Calculations on SnTa2O6 (C2/c) with HSE06 yield a computed smallest direct band-gap energy Eg,dir of 3.09 eV and a computed band gap with SOC of 3.03 eV.